Calculated properties

crystal	symmetry	case	theory	result
Mg4 N4 V1	P-43m, no. 215	+2.4% equibiaxial strain in (110)	LAK	N(E) within ~0.2 eV of EF 0.227 states/eV per atom; near-EF spin polarization 100 %; max. atomic spin moment ms 1.104 μ_B
Au1 Bi4 Co1	C2/m, no. 12	-	rev-vdW-DF2	N(E) within ~0.2 eV of EF 0.607 states/eV per atom